Simulation summary

DD-PBE0 on HSE06 geometries run on cubic diamond (carbon), divacancy (Vac_C–Vac_C), charge +1, spin 1/2, about Cs symmetry, nucleus: C with 3 C at 1.49 to 1.50 Å, 3.07 Å from the atom with the most spin, mean of 2 alike (remark: may be spin-contaminated) finished: isotropic ¹³C hyperfine coupling constant = 99.3 MHz, axial component b of the carbon-13 hyperfine tensor (A∥ = a + 2b) = 28.7 MHz, N↑ − N↓ in the atom's Voronoi cell = 0.276 electrons
HSE run on 4H-carborundum [P63mc], B–C complex (B_C–C_i), 4H polytype, charge 0, spin 1/2, on the quasi-cubic site of C, about Cs symmetry, nucleus: C with 4 Si at 1.88 to 1.91 Å, 2.99 Å from the atom with the most spin (remark: this charge is never the stable one) finished: isotropic ¹³C hyperfine coupling constant = 12.0 MHz, axial component b of the carbon-13 hyperfine tensor (A∥ = a + 2b) = 1.06 MHz, N↑ − N↓ in the atom's Voronoi cell = 0.009 electrons, spin-up minus spin-down s occupation in the atom's PAW sphere = 0.002 electrons, p contribution to the site's PAW-sphere spin magnetisation = 0.002 electrons